Calculated properties

DFT-PBEsol gives CaIn2O4 in Fd-3m a Voigt-Reuss-Hill Poisson ratio ν_VRH of 0.365, a polycrystalline longitudinal sound velocity of 5.738 km/s, a polycrystalline transverse sound velocity of 2.642 km/s and a Debye characteristic temperature from elastic data of 366.4 K.

DFT (LDA) gives MgNbRuAl in #216 a Voigt-Reuss-Hill Poisson ratio ν_VRH of 0.312, a polycrystalline longitudinal sound velocity of 6.331 km/s, a polycrystalline transverse sound velocity of 3.308 km/s and a Debye characteristic temperature from elastic data of 447.6 K.

DFT-r2SCAN gives K₂TaBr₆ in #225 a Voigt-Reuss-Hill Poisson ratio ν_VRH of 0.290, a polycrystalline longitudinal sound velocity of 2.430 km/s, a polycrystalline transverse sound velocity of 1.322 km/s and a Debye characteristic temperature from elastic data of 138.3 K.

DFT-r2SCAN predicts that UNiCu₄ in #216 has a Voigt-Reuss-Hill Poisson ratio ν_VRH of 0.321, a polycrystalline longitudinal sound velocity of 4.743 km/s, a polycrystalline transverse sound velocity of 2.437 km/s and a Debye characteristic temperature from elastic data of 341.0 K.

DFT-r2SCAN predicts that MgNbOsAl in F-43m has a Voigt-Reuss-Hill Poisson ratio ν_VRH of 0.299, a polycrystalline longitudinal sound velocity of 5.765 km/s, a polycrystalline transverse sound velocity of 3.088 km/s and a Debye characteristic temperature from elastic data of 411.9 K.

DFT-PBEsol predicts that Fe3Ni in Cmmm has a Voigt-Reuss-Hill Poisson ratio ν_VRH of 0.351, a polycrystalline longitudinal sound velocity of 5.576 km/s, a polycrystalline transverse sound velocity of 2.671 km/s and a Debye characteristic temperature from elastic data of 403.7 K.

DFT-r2SCAN predicts that Ba₄Al₆O₁₂S in #217 has a Voigt-Reuss-Hill Poisson ratio ν_VRH of 0.304, a polycrystalline longitudinal sound velocity of 6.255 km/s, a polycrystalline transverse sound velocity of 3.318 km/s and a Debye characteristic temperature from elastic data of 416.1 K.

DFT-PBEsol predicts that Ge7Sn in P-43m has a Voigt-Reuss-Hill Poisson ratio ν_VRH of 0.235, an empirical-model Hv of 6.153 GPa, a polycrystalline longitudinal sound velocity of 4.692 km/s, a polycrystalline transverse sound velocity of 2.761 km/s and a Debye characteristic temperature from elastic data of 314.3 K.